DFT results

Calculations on niobium nickel silicide (NbNi₂Si₂) (#139) with DFT-HSE06 yield a DOS within ~0.2 eV of E_F of 0.289 states/eV per atom.
With r2SCAN+rVV10, we obtain for InB₃Sb₄ (#8) a DOS within ~0.2 eV of E_F of 0.083 states/eV per atom.
With rSCAN, we obtain for Sn₂Si₃C₃ (#6) a DOS within ~0.2 eV of E_F of 0.176 states/eV per atom.
Calculations on calcium niobium oxide (Ca₂NbO₄) (#139) with r2SCAN+rVV10 yield a DOS within ~0.2 eV of E_F of 0.393 states/eV per atom.
Calculations on the La-Y-Bi compound LaYBi₂ (#166) (-0.5% biaxial strain in the (10-10) plane) with DFT-r2SCAN yield a DOS within ~0.2 eV of E_F of 0.106 states/eV per atom, a strain energy of 0.518 meV per atom and a direction-averaged in-plane stress σ_ip (positive for tension) of -0.484 GPa.
With DFT-PBEsol, we obtain for the Pd-Au-Ag-In compound PdAuAgIn (#131) a DOS within ~0.2 eV of E_F of 0.358 states/eV per atom.
With HSE03+SOC, we obtain for the Ta-W-Cu compound Ta₂W₂Cu (#12) a DOS within ~0.2 eV of E_F of 0.618 states/eV per atom.
Calculations on the Ti-Cu-Ga compound TiCu₂Ga (#123) with TM yield a DOS within ~0.2 eV of E_F of 0.968 states/eV per atom, a Fermi velocity averaged over the Fermi surface of 3.227 10⁵ m/s and a ΔE (vs. Fm3̄m phase) of 103.5 meV per atom.